At the DFT-r2SCAN level, Al on Si's site with added H near the interface of nitrided SiO2 on the polar faces of 4H-SiC (3.1 Å into the 4H-SiC from interface 1, the Si face, (0001), of 4H-SiC against nitrided SiO2) (remark: one site in one model; shallow levels aren't counted) shows an energetically favoured defect charge q throughout the energy gap of 4H-SiC of 0.00 e.